Zn substituting for Cu in Zr2CuS4 [I41/amd] (1 in 4) was studied in r²SCAN, where its density of states within about 0.4 eV of the Fermi level equals 0.386 states/eV per atom.

MgZn2-type KAg2(10-10) surface (14.9 Å thick) was studied in HSE, where its calculated band gap equals 0.0 eV.

The (001) surface of OsGa2 [Fddd] (8.7 Å film) was studied in PET-MAD-S 1.6 (machine-learned potential), where its surface energy equals 2.0 J/m².

Within GGA-PBEsol, LaBiO4(001) surface [C2/c] (10.3 Å thick) is found to have an ionization energy of 5.8 eV.

Within r²SCAN+D3(BJ)-ATM, V substituting for Nb in Sr3Nb2O7 [I4/mmm] (1 in 4) is found to have a density of states within about 0.4 eV of the Fermi level of 0.196 states/eV per atom, a spin polarisation near the Fermi level of 4.13 %, a net spin moment of the cell of 3.004 μB and a largest spin moment on one atom of 1.844 μB.

Within GGA-PBEsol, SrGeN2(001) surface [P21/c] (5.2 Å thick) is found to have a calculated band gap of 1.4 eV.

Within r²SCAN+rVV10, neutral antisite Te on the Se sublattice (site 4 of 8) in a sheet of Mo5Se8Te2 (cell size N_atoms = 30) (remark: doubtful) is found to have an electron affinity of 3.9 eV.

Within r²SCAN, HfNb2Pd15Si3 [Cmmm] is found to have a formation energy of -0.6 eV per atom.

Within PET-OMAD-S (machine-learned potential), Ag6ZnGa5 [C2/m] is found to have a bulk modulus of 90 GPa.

Neutral interstitial Cd in Cd3Zn2S5 [Imm2] (cell size N_atoms = 30) was studied in HSE, where its calculated widest gap near the Fermi level equals 1.463 eV and its calculated gap between filled and empty levels equals 1.006 eV.

Na2ScSbSe4 [P2/m] was studied in GGA-PBEsol, where its volume equals 24 Å³ per atom.

Fe3PtPd2(110) surface [Pmmm] (4.3 Å thick) was studied in HSE (remark: doubtful: it includes the strain energy of another functional's geometry), where its surface energy equals 1.6 J/m².

χ-WCo3 was studied in AM05, where its density of states within about 0.4 eV of the Fermi level equals 0.904 states/eV per atom, its spin polarisation near the Fermi level equals -5.73 % and its largest spin moment on one atom equals 0.314 μB.

Neutral antisite Sn on the S sublattice (next to 3 Sn) in a sheet of HfSn2S3Se3 (cell size N_atoms = 27) was studied in HISS (remark: doubtful), where its electron affinity equals 5.1 eV.

Within PET-OMat-S (machine-learned potential), substitutional Bi on the Cu site in chalcopyrite CuAlS2 (1 out of 8) is found to have a substitution energy of 3.1 eV.

Substitutional Ni on the Pd site in HfZr2Pd [P4/mmm] (1 out of 8) was studied in r²SCAN+rVV10, where its substitution energy equals 0.9 eV.

Substitutional Pb on the Zr site in Hf3Zr3NbN8 [R-3m] (1 out of 6) was studied in rev-vdW-DF2 (remark: doubtful: it includes the strain energy of another functional's geometry), where its substitution energy equals 7.0 eV.

Within DFT-LDA, a neutral Mg-on-Zn antisite (next to 1 Se and 3 Te) in MgZn3SeTe3 [Cm] (32-atom cell) is found to have a calculated widest gap near the Fermi level of 0.894 eV and a calculated gap between filled and empty levels of 0.894 eV.

Within r²SCAN, substitutional As on the Ir site in B2 IrAl (1 out of 16) is found to have a substitution energy of 3.9 eV.

ZnCdSn2As3Sb [P1] was studied in PET-MAD-S 1.6+D3(BJ) (machine-learned potential), where its volume equals 28 Å³ per atom.

A neutral Ru vacancy defect (14-fold site) in Ru3PtGa4 [R-3m] (32-atom supercell, referenced to the pure elements) was studied in PET-MAD-S 1.6 (machine-learned potential), where its formation energy equals 0.4 eV.

Ba3AlN3 [P63/m] was studied in DD-r²SCANH, where its calculated widest gap near the Fermi level equals 1.393 eV and its calculated gap between filled and empty levels equals 1.393 eV.

Neutral antisite Mn on the Rh sublattice in ZrMnRh2 [Fm-3m] (32-atom supercell, referenced to the pure elements) was studied in MACE-MPA-0 (machine-learned potential), where its formation energy equals 1.6 eV.

Within BEEF-vdW, Rh substituting for Nb in Nb3Se4 [P63/m] (8.33% Rh) is found to have a density of states within about 0.4 eV of the Fermi level of 0.458 states/eV per atom.